At the r2SCAN on r2SCAN+rVV10 geometries level, a free-standing (001) film of 6 cation layers cut from monoclinic (P21/c) HfO2 (2×1 cell, bare, doped with 2 Dy for Hf and 1 O vacancy per 53 Å² cell, dopants in the second cation layer) (remark: the same calculation in r2SCAN+rVV10 missed its lab check; includes a lasting rearrangement of the host) shows an E_seg(Dy) vs. slab center, negative means segregation is favored of -0.314 eV per Dy.